Simulation summary

InGaAl3P5 in Imm2, (100) surface, 7.8 Å film / optPBE-vdW / theoretical smallest direct gap 1.735 eV